{"compound": "zincblende gallium phosphide", "space_group": "F-43m", "system": "defect pair of a magnesium substitutional on gallium and the gallium vacancy, charge -2, atom: Mg with 4 P at 2.47 to 2.69 Å, part of the defect", "method": "PBEsol ΔSCF on r2SCAN geometries", "remark": "such values missed their lab check, which had only other elements; one k-point can split like atoms by about 0.3 eV; the frozen core may make Mg's shifts 10 to 20% too large", "Mg 2p binding energy minus that of magnesium substituting for gallium in charge state -1 [eV]": 0.58}